DFT results

rigid-ion Morse (force field) run on ZrSn3O8 in I-42m (remark: doubtful: the cell and its end members may not have kept one structure) finished: formation energy referenced to the P42/nmc phases of ZrO2 and SnO2 = 21.01 meV/atom